DFT results

Q: What does PBEsol give for rutile TiO2 with 1 Ti replaced by La and 1 by V in a supercell of 8 formula units (most stable configuration found, fully relaxed cell, P1 symmetry, parent rutile axes a ≤ b, monodomain response at 0 K and fixed strain) (remark: the same calculation in r2SCAN+rVV10 missed its lab check; the rutile cell is partly reconstructed; the cell is polar, so this may be a frozen ferroelectric's response; undoped rutile TiO2 comes out much too soft)?
A: The permittivity between fields of ±1 MV/cm (along c) is 38.8, the polarization induced by 1 MV/cm (along c, in the stiffer sense) is 3.27 μC/cm², the energy density stored at 1 MV/cm (along c, in the stiffer sense) is 1.61 J/cm³, the polarization induced by 1 MV/cm (along c, in the softer sense) is 3.42 μC/cm² and the energy density stored at 1 MV/cm (along c, in the softer sense) is 1.73 J/cm³.

Q: What does LDA give for a rocksalt MgO/BeO (110) superlattice (7 and 1 cation planes in turn, stress-free, space group Pm, pseudocubic axes a ≤ b, single domain at 0 K and fixed strain) (remark: not checked against measurements; r2SCAN+rVV10 misses the rise in permittivity seen in real (Be,Mg)O films)?
A: The permittivity between fields of ±1 MV/cm (normal to the layers) is 8.90, the polarization induced by 1 MV/cm (normal to the layers) is 0.70 μC/cm² and the energy density stored at 1 MV/cm (normal to the layers) is 0.35 J/cm³.

Q: What does PBEsol give for anatase TiO2 with 4 Sc for Ti and 4 Ta for Ti in 8 formula units (lowest arrangement found, stress-free, space group P2/c, the ideal anatase cell's axes a ≤ b, single domain at 0 K and fixed strain) (remark: the same calculation in r2SCAN+rVV10 missed its lab check)?
A: The permittivity between fields of ±1 MV/cm (along b) is 16.4, the polarization induced by 1 MV/cm (along b) is 1.36 μC/cm² and the energy density stored at 1 MV/cm (along b) is 0.68 J/cm³.

Task: estimate the PBEsol result for Sn-doped rutile TiO2 (1 Sn replacing Ti in 8 formula units) (monodomain epitaxial (110) film, misfit strain -2%, C2/m symmetry, a ≤ b in the ideal rutile setting, at 0 K and constant strain) (remark: the same calculation in r2SCAN+rVV10 missed its lab check; undoped rutile TiO2 comes out much too soft).
Answer: permittivity between fields of ±1 MV/cm (normal to the film) 85.3, polarization induced by 1 MV/cm (normal to the film) 7.46 μC/cm² and energy density stored at 1 MV/cm (normal to the film) 3.92 J/cm³

Task: estimate the LDA result for TiO2 in the anatase structure (single-domain I41/amd film, (001) orientation, biaxial strain of -0.5%, a ≤ b along the ideal anatase axes, fixed cell at 0 K) (remark: the same calculation in r2SCAN+rVV10 missed its lab check).
Answer: permittivity between fields of ±1 MV/cm (normal to the film) 27.5, polarization induced by 1 MV/cm (normal to the film) 2.35 μC/cm² and energy density stored at 1 MV/cm (normal to the film) 1.18 J/cm³

Task: estimate the LDA result for rutile TiO2 with 3 Te for Ti in 8 formula units (one quasi-random cell, stress-free, space group C2, the ideal rutile cell's axes a ≤ b, single domain at 0 K and fixed strain) (remark: the same calculation in r2SCAN+rVV10 missed its lab check; the cell is polar, so this may be a frozen ferroelectric's response; undoped rutile TiO2 comes out much too soft).
Answer: permittivity between fields of ±1 MV/cm (along c) 106, polarization induced by 1 MV/cm (along c) 9.26 μC/cm² and energy density stored at 1 MV/cm (along c) 4.56 J/cm³

Q: What does PBEsol give for the anatase polymorph of TiO2 with 1 O-site vacancy and substitution of 1 Ti by Zn per 8 formula units (clamped single-domain crystal at 0 K, lowest-energy atomic arrangement found, optimized at zero stress, space group Cm, referred to ideal anatase axes a ≤ b) (remark: the same calculation in r2SCAN+rVV10 missed its lab check; seems to include a switch that may be irreversible; the cell is polar, so this may be a frozen ferroelectric's response)?
A: The permittivity between fields of ±1 MV/cm (along b) is 90.4, the polarization induced by 1 MV/cm (along b, in the stiffer sense) is 3.91 μC/cm², the energy density stored at 1 MV/cm (along b, in the stiffer sense) is 1.82 J/cm³, the polarization induced by 1 MV/cm (along b, in the softer sense) is 11.93 μC/cm² and the energy density stored at 1 MV/cm (along b, in the softer sense) is 4.28 J/cm³.

Q: What does LDA give for Ruddlesden-Popper Ba3Zr2O7 ((001) film at +2% biaxial strain, space group Cmcm, the ideal Ruddlesden-Popper cell's axes a ≤ b, single domain at 0 K and fixed strain) (remark: not checked against measurements; its symmetry isn't settled)?
A: The permittivity between fields of ±1 MV/cm (normal to the film) is 21.4, the polarization induced by 1 MV/cm (normal to the film) is 1.81 μC/cm² and the energy density stored at 1 MV/cm (normal to the film) is 0.90 J/cm³.

Q: What does PBEsol give for TiO2 in the rutile structure with Y on 2 of the Ti sites and 1 O site left vacant in 16 formula units (most stable configuration found, fully relaxed cell, P1 symmetry, parent rutile axes a ≤ b, monodomain response at 0 K and fixed strain) (remark: the same calculation in r2SCAN+rVV10 missed its lab check; the rutile cell is partly reconstructed; the rutile cell can't hold a distortion that may lower it; the field probably drives it into or near another form; the cell is polar, so this may be a frozen ferroelectric's response; undoped rutile TiO2 comes out much too soft)?
A: The permittivity between fields of ±1 MV/cm (along c) is 206, the polarization induced by 1 MV/cm (along c, in the stiffer sense) is 10.29 μC/cm², the energy density stored at 1 MV/cm (along c, in the stiffer sense) is 4.97 J/cm³, the polarization induced by 1 MV/cm (along c, in the softer sense) is 25.98 μC/cm² and the energy density stored at 1 MV/cm (along c, in the softer sense) is 13.27 J/cm³.

Q: What does LDA give for TiO2 in the rutile structure with B on 1 of the Ti sites and F on 1 of the O sites in 8 formula units (most stable configuration found, fully relaxed cell, P1 symmetry, parent rutile axes a ≤ b, monodomain response at 0 K and fixed strain) (remark: the same calculation in r2SCAN+rVV10 missed its lab check; the cell is polar, so this may be a frozen ferroelectric's response; undoped rutile TiO2 comes out much too soft)?
A: The permittivity between fields of ±1 MV/cm (along b) is 73.1, the polarization induced by 1 MV/cm (along b, in the stiffer sense) is 6.28 μC/cm², the energy density stored at 1 MV/cm (along b, in the stiffer sense) is 3.09 J/cm³, the polarization induced by 1 MV/cm (along b, in the softer sense) is 6.50 μC/cm² and the energy density stored at 1 MV/cm (along b, in the softer sense) is 3.25 J/cm³.

Task: estimate the LDA result for a perovskite cell of 8 SrHfO3 units with co-substitution of 1 Hf by Nb and 1 O by N (most stable configuration found, fully relaxed, P1 symmetry, pseudocubic a ≤ b ≤ c, clamped single-domain values at 0 K) (remark: not checked against measurements; the cell is polar, so this may be a frozen ferroelectric's response).
Answer: permittivity between fields of ±1 MV/cm (along a) 33.3, polarization induced by 1 MV/cm (along a) 2.86 μC/cm² and energy density stored at 1 MV/cm (along a) 1.43 J/cm³

Q: What does PBEsol give for anatase TiO2 with 1 Ti replaced by Ge in a supercell of 8 formula units (stress-free, space group P-42m, the ideal anatase cell's axes a ≤ b, single domain at 0 K and fixed strain) (remark: the same calculation in r2SCAN+rVV10 missed its lab check)?
A: The permittivity between fields of ±1 MV/cm (along b) is 45.9, the polarization induced by 1 MV/cm (along b) is 3.97 μC/cm² and the energy density stored at 1 MV/cm (along b) is 1.96 J/cm³.